Calculated properties

DD-RSH-CAM predicts that a Re dopant on a Zn site (ReZn) in zinc blende ZnSe [F-43m] (remark: a charge may not be stable) has a highest stable defect charge state of 3 e.

PBEsol predicts that polar orthorhombic (Pca21) Hf0.5Zr0.5O2 with Sc on 12.5% of the cation sites and compensating vacancies on 3.12% of the O sites ((111) film at +2% biaxial strain, one quasi-random Hf14Zr14Sc4O62 cell, uniform polarization reversal with oxygen crossing the cation planes, through Pbcm) (remark: the same calculation in r2SCAN+rVV10 missed its lab check; the polar phase is strongly distorted; real films switch at far lower fields) has a forward-switching intrinsic Ec, from the steepest gradient of the energy–polarization path of 21.7 MV/cm and an intrinsic coercive field from the maximum slope of the switching path, backward of 14.4 MV/cm.

r2SCAN ΔSCF gives an O atom (neighbours Ga at 1.88 Å (which has 4 O), Ga at 1.95 Å (5 O), In at 2.09 Å (5 O)) in amorphous InGaO_x (In/Ga = 1/1) (defect-free, quenched sample 5) (remark: not checked against measurements; a learned potential made the glass) an O 1s core-level shift (CLS) from the mean O binding energy in the pristine film of 0.55 eV.

optB88-vdW//rev-vdW-DF2 predicts that the reaction MoOCl3* + Al* → MoOCl2* + AlCl* on Mo(110) precovered with 14.3 Al per nm² (1.12 nm² cell) (remark: the same calculation in rev-vdW-DF2 missed its lab check on clean surfaces' barriers; the clean surface's value is doubtful) has a change in transition-state energy from the clean surface, with both energies relative to the gas of 2.48 eV.

r2SCAN on HSE06 geometries gives Mg on Si's site next to Mg on Si's site in 4H-SiC [P63mc] (4H polytype, charge +1, spin 5/2, on the hexagonal site of Si and the quasi-cubic site of Si, about Cs symmetry, nucleus: C with 3 Si at 1.84 to 1.85 Å and 1 Mg at 2.11 Å, 3.26 Å from the atom with the most spin) a net spin within the atom's Voronoi cell of 0.289 electrons.

LAK on r2SCAN geometries predicts that an O atom (bonded to 4 Zn; 3.28 Å from the defect) at interstitial H (charge -1; as a hydroxyl; nearest metals Zn at 2.0 Å, Zn at 2.3 Å, Zn at 2.5 Å, Zn at 2.5 Å and Zn at 2.8 Å) in amorphous InZnO_x (In/Zn = 1/5) (remark: such values missed their lab check; a learned potential made the glass; it may ionize in a larger cell; metals trap two of the electrons, and in HSE06 such forms are almost never as stable as charge +1) has a ¹⁷O quadrupolar coupling constant C_Q of 2.76 MHz.

binary-encounter-Bethe (BEB) theory on G0W0 levels//ωB97X-D3(BJ) predicts that gaseous GeHCl2 (name: dichlorogermyl radical) (remark: not checked against measurements) has a Maxwellian EII rate coefficient at kT_e = 2 eV of 2.6e-16 m³/s, a Maxwellian EII rate coefficient at kT_e = 3 eV of 2.3e-15 m³/s, a Maxwellian EII rate coefficient at kT_e = 5 eV of 1.6e-14 m³/s and a Maxwellian EII rate coefficient at kT_e = 10 eV of 8e-14 m³/s.

r²SCAN gives an O atom (bonded to 2 In and 1 Ga; 3.66 Å from the defect) at interstitial H (charge +1; as a hydroxyl; nearest metals Ga at 2.4 Å, Ga at 2.4 Å, Ga at 3.0 Å, Ga at 3.1 Å and In at 3.4 Å) in amorphous In-Ga oxide (In:Ga = 1:2) (remark: not checked against measurements; a learned potential made the glass; without the cell's charged background, about 0.2 eV higher per unit of positive charge; with the core hole its sign may differ) an initial-state oxygen 1s core-electron binding energy minus its mean value in the film without defects of -0.37 eV and a ΔEB(O 1s, initial state) with respect to the same site in the defect-free cell of 0.10 eV.

HSE06 ΔSCF on r2SCAN geometries predicts that a Zn atom (neighbours O at 1.92, 1.93, 1.98 and 2.08 Å; nearest metal In at 2.90 Å; 2.21 Å from the defect) at an O vacancy (charge +2; the missing O was bonded to 1 In and 2 Zn; nearest metals Zn at 2.2 Å, In at 2.2 Å, Zn at 2.2 Å, Zn at 2.5 Å and Zn at 2.8 Å) in amorphous In-Zn oxide (In:Zn = 1:3) (remark: not checked against measurements; a learned potential made the glass; without the cell's charged background, about 0.2 eV higher per unit of positive charge) has a Zn 2p core-level shift (CLS) from the mean Zn binding energy in the pristine film of 0.11 eV.

HSE06 ΔSCF on r2SCAN+rVV10 geometries predicts that a Cl atom (bonded to B; accepting an H bond from O; one of 2 alike) of intact adsorbed BCl3 on hydroxylated monoclinic HfO2(001) surface (7.6 bridging OH/nm²) (coverage 0.95 per nm²) (remark: not checked against measurements) has a ΔBE(Cl 2p3/2) vs. Cl bonded to B in BCl3(g) of -2.59 eV.

PBEsol ΔSCF on r2SCAN+rVV10 geometries gives a surface Al atom (bonded to 5 O, and to N of the adsorbate; 0.9 Å below the adsorbate-free surface's top heavy atom) beside reacted SiMe3(NMe2) (split into C4H12NSi (on Al and O) and CH3 (on Al)) on bare amorphous Al2O3 (coverage 0.90 per nm²) (remark: its lab check passed, but had no case like this; one small patch, and a learned potential made the glass; other products may be lower) an Al 2p3/2 chemical shift referenced to the substrate's own Al 2p3/2 line of 0.18 eV.

harmonic transition-state theory on r2SCAN+rVV10//rev-vdW-DF2 predicts that the reaction TiCpCl3* → TiCpCl2* + Cl* on Si-terminated C54-TiSi2(111) precovered with 8.8 Si per nm² (1.36 nm² cell) (remark: the same calculation in rev-vdW-DF2 missed its lab check on clean surfaces' barriers; may be too fast, as any rise to the separated fragments isn't counted) has a log10 k_fwd (s⁻¹) at 200 °C of 8.5, a log10 k_fwd (s⁻¹) at 300 °C of 9.1, a log10 k_fwd (s⁻¹) at 400 °C of 9.6 and a log10 of the reaction probability per gas-surface collision at 300 °C of -3.3.